{"compound": "BaCa2Zn3O3S3", "space_group": "R3, rhombohedral", "method": "WC", "remark": "doubtful: it includes the strain energy of another functional's geometry", "mixing enthalpy with respect to P3m1 BaZnOS and P3m1 CaZnOS [meV per atom]": -6.585}